r²SCAN+rVV10 run on monoclinic NaAgCl4 [P2_1/c] finished: E_form = -1.02 eV/atom
r²SCAN+U run on monoclinic FeTiO3 [Cc] finished: E_form = -2.57 eV/atom [experimental value: FeTiO3 (ilmenite, R-3): formation enthalpy = -1232 kJ/mol (298 K)]
DFT-r2SCAN run on orthorhombic ZrCoH3 [Cmcm] finished: E_form = -0.44 eV/atom
DFT-r2SCAN run on Sr2CaLa2Zr3O12 [P1] finished: E_form = -3.61 eV/atom
r²SCAN+rVV10 run on monoclinic MgSnAsP [Cc] finished: E_form = -0.40 eV/atom
DFT-r2SCAN run on NaAuGe [Pnma] finished: E_form = -0.29 eV/atom
DFT-r2SCAN run on Ag2ZnIn2S5 [C2221] finished: E_form = -0.64 eV/atom
DFT-HSE06 run on tetragonal MgGa2SiN4 [I-42m] finished: E_form = -0.88 eV/atom
DFT-r2SCAN run on hexagonal TaRu7 [P-6m2] finished: E_form = -0.10 eV/atom
DFT-r2SCAN run on Nb2GeC MAX phase [P63/mmc] finished: E_form = -0.60 eV/atom
DFT-r2SCAN run on tetragonal Co3P [I-4] finished: E_form = -0.26 eV/atom
DFT-r2SCAN run on rhombohedral CsGa7 [R-3m] finished: E_form = -0.16 eV/atom
DFT-r2SCAN run on triclinic Zr8GeSi7 [P-1] finished: E_form = -0.96 eV/atom
r²SCAN+rVV10 run on triclinic Cs2Li2TiO4 [P-1] finished: E_form = -2.48 eV/atom
DFT-r2SCAN run on Ba4Zr3O10 [I4/mmm] finished: E_form = -3.51 eV/atom
DFT-r2SCAN run on orthorhombic TiW2Re [Immm] finished: E_form = -0.24 eV/atom
DFT-r2SCAN run on Ru6Al5As [Immm] finished: E_form = -0.66 eV/atom
DFT-HSE06 run on NASICON-type NaTi2(AsO4)3 finished: E_form = -2.01 eV/atom
DFT-PBEsol run on DyLu2Co9 [R-3m] finished: E_form = -0.22 eV/atom
DFT-r2SCAN run on triclinic Ba3Ge2B6O16 [P-1] finished: E_form = -2.69 eV/atom
DFT-r2SCAN run on monoclinic In3S4 [C2/m] finished: E_form = -0.70 eV/atom
r²SCAN+rVV10 run on BaLaBi [I4/mmm] finished: E_form = -0.96 eV/atom
r²SCAN+rVV10 run on orthorhombic InAsSe [Pnma] finished: E_form = -0.44 eV/atom
r²SCAN+rVV10 run on tetragonal CuAl2AsSe2 [I-4m2] finished: E_form = -0.68 eV/atom
r²SCAN+rVV10 run on tetragonal TaW7 [P4/mmm] finished: E_form = -0.06 eV/atom
DFT-r2SCAN run on monoclinic BaTi(PO4)2 [C2/c] finished: E_form = -2.97 eV/atom
r²SCAN+rVV10 run on Lu2SnO5 [Cmcm] finished: E_form = -3.12 eV/atom
r²SCAN+rVV10 run on rhombohedral Pd3Tl2S2 [R-3m] finished: E_form = -0.42 eV/atom
DFT-HSE06 run on orthorhombic Mg2InPN4 [Pmn2_1] finished: E_form = -0.74 eV/atom
DFT-r2SCAN run on ε-Fe2N-type W2C finished: E_form = 0.01 eV/atom [experimental value: W2C (P-3m1): formation enthalpy = -26.4 kJ/mol, or -0.0912 eV/atom (298 K)]
DFT-r2SCAN run on tetragonal Zr2AgCd [P4mm] finished: E_form = -0.12 eV/atom
DFT-r2SCAN run on monoclinic (CH8N5)(C4N5) [P2_1] finished: E_form = 0.11 eV/atom